Computed values

We ran DD-PBE0 on r²SCAN+rVV10 geometries on the perovskite polymorph of CaHfO<sub>3</sub> ((001) epilayer, 0% equibiaxial strain, Pnma) (remark: not checked against measurements; functionals give different space groups) and found that its computed band gap E<sub>g</sub> is 6.69 eV.

When wurtzite AlN with B on 4.17% of the cation sites ((0001) film at +1% biaxial strain, one quasi-random Al46B2N48 cell, lowest unconstrained path found for polarization reversal in 48 formula units) is calculated with HSE06 on r²SCAN+rVV10 geometries, the computed band gap E<sub>g</sub> (at the transition state) is 5.08 eV.

We ran GGA-PBEsol on Mg-substituted m-phase HfO<sub>2</sub> (P21/c) with a Mg cation fraction of 6.25% and a compensating O-vacancy fraction of 3.12% (film constrained in plane to the (111) net of the polar phase, biaxially strained by +2%, own lowest-energy orientation, alloy modeled by one Hf<sub>30</sub>Mg<sub>2</sub>O<sub>62</sub> SQS) (remark: not checked against measurements) and found that its computed band gap E<sub>g</sub> (counting any defect levels) is 3.81 eV.

We ran HSE06 on r²SCAN+rVV10 geometries on Ce-substituted Pca2₁ Hf<sub>0.5</sub>Zr<sub>0.5</sub>O<sub>2</sub>, 6.25% of cation sites ((001) film biaxially strained by -2%, one Hf<sub>15</sub>Zr<sub>15</sub>Ce<sub>2</sub>O<sub>64</sub> SQS, P reversal in 32 f.u., lowest path found, path unconstrained) and found that its computed band gap E<sub>g</sub> (at the transition state) is 4.20 eV.